{"formula": "adsorbed S atom on an isolated WS2 monolayer (2H polytype) with both in-plane lattice constants expanded by 2%", "xc": "HSE06", "remark": "not checked against measurements", "formation energy when neutral (from α-S) [eV]": 1.28, "formation energy when neutral (W-rich) [eV]": 2.63, "formation energy when neutral (S-rich) [eV]": 1.28}
{"formula": "Rh_W in free-standing monolayer 2H-WSe2", "xc": "r2SCAN+rVV10", "remark": "not checked against measurements", "formation energy when neutral (from fcc Rh and bcc W) [eV]": 2.80}
{"formula": "free-standing 2H-phase MoS2 monolayer with one S atom replaced by NO", "xc": "HSE06", "remark": "the same atoms are lower as another defect; a lower bound, as the guest's own compounds aren't counted; not checked against measurements", "formation energy when neutral (Mo-rich, with N from N2 gas and O from O2 gas) [eV]": 0.33, "formation energy when neutral (S-rich, with N from N2 gas and O from O2 gas) [eV]": 1.79}
{"formula": "magnesium adatom on free-standing monolayer hexagonal BN", "xc": "HSE06", "remark": "lacks dispersion, which matters here; not checked against measurements", "formation energy when neutral (from hcp Mg) [eV]": 1.50}
{"formula": "Mo on Te's site beside a vacancy of Te in the same plane in free-standing monolayer 2H-MoTe2", "xc": "HSE06", "remark": "the same atoms are lower as another defect; not checked against measurements", "formation energy when neutral (from bcc Mo and solid Te) [eV]": 6.14, "formation energy when neutral (Mo-rich) [eV]": 5.14, "formation energy when neutral (Te-rich) [eV]": 7.14}
{"formula": "an adatom of Pd on free-standing monolayer InSe", "xc": "HSE06", "remark": "a hybrid suits the metal reservoir poorly; not checked against measurements", "formation energy when neutral (from fcc Pd) [eV]": 0.76}
{"formula": "Se_Mo in free-standing monolayer 2H-MoSe2", "xc": "r2SCAN+rVV10", "remark": "not checked against measurements", "formation energy when neutral (from solid Se and bcc Mo) [eV]": 5.36, "formation energy when neutral (Mo-rich) [eV]": 6.39, "formation energy when neutral (Se-rich) [eV]": 3.32}
{"formula": "Te_Se defect in a free-standing GaSe monolayer", "xc": "rev-vdW-DF2", "remark": "a lower bound, as the guest's own compounds aren't counted; not checked against measurements", "formation energy when neutral (Ga-rich, with Te from solid Te) [eV]": -0.49, "formation energy when neutral (Se-rich, with Te from solid Te) [eV]": 0.57}